Compound  Symmetry  Case  Theory  Remark  Result
Y5TeSe5  C2/m  -  DFT-LDA  -  DOS near EF (about ±0.4 eV) 0.366 states/eV per atom
Zr8Si  I4/mmm  -  r2SCAN meta-GGA  -  DOS near EF (about ±0.4 eV) 1.064 states/eV per atom
Nb5Ta6  C2/m  neutral point defect Nb_Ta (site 1 of 3), 33 atoms per supercell  r2SCAN+SOC  -  DOS near EF (about ±0.4 eV) 1.311 states/eV per atom
Ag4CuAuN2Te8  P-4  -  vdW-DF3-opt1  -  DOS near EF (about ±0.4 eV) 0.514 states/eV per atom
Au3SrBa  Amm2  -  r2SCAN meta-GGA  -  DOS near EF (about ±0.4 eV) 0.424 states/eV per atom; ΔE_mix vs. Cmcm Ba2Au3 and Cmcm Sr2Au3 7.768 meV per atom
Cu5Co3Ni6  Cm  -  DFT (PBEsol)  -  DOS near EF (about ±0.4 eV) 1.112 states/eV per atom; spin polarisation of the electronic states near the Fermi level -53.70 %; maximum local spin moment 1.654 Bohr magnetons
Sr2Rh4AgSn3  P-4m2  -  HISS  -  DOS near EF (about ±0.4 eV) 0.298 states/eV per atom
GaCoV2  P4/mmm  -  r2SCAN meta-GGA  -  DOS near EF (about ±0.4 eV) 1.042 states/eV per atom
PtRuO4  P2_1/c  -  r2SCAN meta-GGA  -  DOS near EF (about ±0.4 eV) 0.446 states/eV per atom
GaIn2Mg6  P-62m  point defect Cd_In, site fraction 1/6  r2SCAN meta-GGA  doubtful  DOS near EF (about ±0.4 eV) 0.291 states/eV per atom
Cr23C6  Fm-3m  point defect Pb_Cr (4-fold site), site fraction 1/23  OFR2  -  DOS near EF (about ±0.4 eV) 0.891 states/eV per atom
Zr2Sc16As6P9S3  P-1  middle pair  vdW-DF-cx  -  DOS near EF (about ±0.4 eV) 0.263 states/eV per atom
Al7In6  R-3m  -  DFT (PBEsol)  doubtful  DOS near EF (about ±0.4 eV) 0.397 states/eV per atom
PtPdNb2Ge2  Pmc2_1  -  MS-B86bl  -  DOS near EF (about ±0.4 eV) 0.555 states/eV per atom
Mn2Sc2SiGe  Pmn2_1  -  DFT (PBEsol)  not the ground state  DOS near EF (about ±0.4 eV) 0.874 states/eV per atom; spin polarisation of the electronic states near the Fermi level -16.12 %; maximum local spin moment 1.900 Bohr magnetons; ΔE_mix vs. Pnma ScMnSi and Pnma ScMnGe 1.309 meV per atom
Ir4FeIn3O14  R-3m  -  DFT (PBEsol)  -  DOS near EF (about ±0.4 eV) 0.593 states/eV per atom; spin polarisation of the electronic states near the Fermi level 5.89 %; GH 92.98 GPa; E_VRH 239.9 GPa; highest phonon frequency at q = 0 for the cell used in the calculation 759.8 1/cm; maximum local spin moment 3.369 Bohr magnetons
In2PdRh  P4/mmm  point defect Cd_In, site fraction 1/16  rMS-RPBEl  -  DOS near EF (about ±0.4 eV) 0.406 states/eV per atom
Ge3Si3C4  C2  -  GFN1-xTB (tight binding)  -  DOS near EF (about ±0.4 eV) 0.136 states/eV per atom
Fe8Mn3Si5  Pm-3m  neutral point defect Si_Fe, 32 atoms per supercell  r2SCAN meta-GGA  doubtful  DOS near EF (about ±0.4 eV) 0.477 states/eV per atom; spin polarisation of the electronic states near the Fermi level 71.72 %; net spin magnetic moment per cell 20 Bohr magnetons; maximum local spin moment 2.960 Bohr magnetons
Pd5YMgP2  P4/mmm  neutral point defect O_i, 36 atoms per supercell  HISS  -  DOS near EF (about ±0.4 eV) 0.186 states/eV per atom
Hf3Ge2  P4/mbm  La substituting for Hf (4-fold site), 1 in 18  HSE06 hybrid DFT  -  DOS near EF (about ±0.4 eV) 0.512 states/eV per atom
ZnRu2W  Fm-3m  neutral point defect V_W, 32 atoms per supercell  HSE06 hybrid DFT  -  DOS near EF (about ±0.4 eV) 0.344 states/eV per atom
NiPdFe  I4mm  -  DFT (PBEsol)  -  DOS near EF (about ±0.4 eV) 0.891 states/eV per atom; spin polarisation of the electronic states near the Fermi level -47.92 %; maximum local spin moment 2.821 Bohr magnetons
beta-zirconium monosilicide  Cmcm  point defect In_Si, site fraction 1/12  HISS  -  DOS near EF (about ±0.4 eV) 0.241 states/eV per atom